Simulation summary

We ran r2SCAN on K2Be5H12 (P1) and found that its volumetric mass density is 1.09 g/cc, its decomposition energy (negative if stable) is 13 meV per atom and its cohesive energy is 2.77 eV/atom.
When Be(BF4)F (P63mc, No. 186) is calculated with r2SCAN, the volumetric mass density is 1.56 g/cc and the cohesive energy is 5.24 eV/atom.